1. zinc-blende GaAs (space group F-43m), Mg on Ga's site next to interstitial Li, charge 0, C2v symmetry: r2SCAN meta-GGA mean distance from Li to 4 As neighbours (for the defect's Li, 64-site cell, one k-point) 2.498 Å, mean distance from Mg to 4 As neighbours (for the defect's Mg, 64-site cell, one k-point) 2.545 Å, net spin moment 0 μB